{"formula": "Bi2Sn2Te5 (bismuth tin telluride)", "sg": "P-3m1", "case": "for T = 300 K", "xc": "r²SCAN+rVV10", "lattice heat conductivity [W m-1 K-1]": 1.1, "monoisotopic lattice thermal conductivity [W m-1 K-1]": 1.1, "lattice thermal conductivity κL for 100 nm grains [W m-1 K-1]": 0.91, "thermal diffusivity of the lattice [mm²/s]": 0.88, "CV per unit volume [MJ/(m³ K)]": 1.22, "Cv-weighted anharmonic phonon linewidth as % of frequency": 3.2}
{"formula": "K2GeAs2", "sg": "Ibam", "xc": "r²SCAN+rVV10", "remark": "without LO-TO splitting", "ω_max(Γ) [cm^-1]": 275}
{"formula": "ordered Cd0.25Zn0.75O", "sg": "Pmn21", "case": "for T = 300 K", "xc": "r²SCAN", "intragranular κ_lat along the a axis (grain size 100 nm) [W m-1 K-1]": 6.9, "b-axis lattice thermal conductivity of a single 100 nm grain [W m-1 K-1]": 5.8, "intragrain lattice thermal conductivity along c for a grain size of 100 nm [W m-1 K-1]": 8.3}
{"formula": "ZrSnTe4", "sg": "Cmc21", "xc": "HSE06 + SOC", "thermopower S (undoped, T = 300 K) [μV/K]": 101, "thermopower S (undoped, T = 600 K) [μV/K]": 48, "thermopower S (undoped, T = 900 K) [μV/K]": 44}